Simulation summary

ordered Mg0.5Cd0.25Zn0.25O [P3m1, No. 156], (11-20) facet, d_slab = 4.9 Å / r2SCAN+D4 / computed electronic band gap 2.34 eV